Calculated properties

PBE run on Au/Rh/Ir(111) (ε = +2%) finished: d-band centre (ε_d) = -3.58 eV, minimum exchange energy with the second layer = 1.24 eV, OH adsorption energy minus the scaling prediction = 0.18 eV, ORR overpotential η_ORR = 0.885 V
DFT (r2SCAN) run on Sr2SnO4 (distrontium stannate) in Pbam finished: formation energy per atom = -2.61 eV/atom
DFT (r2SCAN) run on (11-21)-oriented IrSnZr surface in P-62m finished: surface energy = 1.40 J/m^2
hybrid DFT (HSE06) run on SrCrO4 in P21/c finished: calculated smallest direct gap = 4.30 eV
DFT (r2SCAN) run on Fe6Ga3Ge2Mn3 in Cmcm finished: maximum local magnetic moment = 3.47 μB, volume magnetization μ_0M = 1.55 T, absolute DOS spin polarization at E_F = 25 %, E(lowest non-FM order) − E(FM) = 5 meV per magnetic atom
HSE06 defect and phase energies in mass action run on crystal of GaSe grown at anion share 1 and a temperature of 900 °C, with cadmium doping of 10^19 per cm³ finished: supersaturation expressed as a chemical potential difference = 0.589 eV
DFT (r2SCAN) run on (20-21)-oriented Ac3Mg3Ni2Zn surface in P-62m, no spin finished: surface energy = 0.87 J/m^2
DFT (r2SCAN) run on Cu3SrZn2 in P6/mmm finished: formation energy per atom = -0.15 eV/atom
DFT (r2SCAN) run on Bi2HgNZr2 in P-3m1 finished: formation energy per atom = -0.76 eV/atom
r²SCAN+rVV10 run on CaAl2Si2 in P-3m1 finished: formation energy per atom = -0.36 eV/atom
DFT (r2SCAN) run on Ru3Ir3Pt2P4 in P-43m finished: formation energy per atom = -0.48 eV/atom
DFT (r2SCAN) run on CsNaPd4P4 in Pmc21 finished: calculated density = 5.20 g/cm3, formation energy with respect to competing phases = 59 meV per atom, cohesive energy (E_coh) = 3.70 eV/atom, N(E_F) = 0.21 per eV per atom
DFT-PBE run on potarite (HgPd) in P4/mmm, (101) surface plane finished: WF = 4.66 eV
r²SCAN+rVV10 run on NaPt3Zr2 in Cmcm, no spin finished: calculated band gap = 0.00 eV
DFT (r2SCAN) run on AsNbSSe in R-3m (remark: the magnetic order is undecided) finished: total magnetic moment per atom = 0.20 μB/atom
r²SCAN+rVV10 run on ClO4Sb2Y in P4/mmm finished: total magnetic moment per atom = 0.00 μB/atom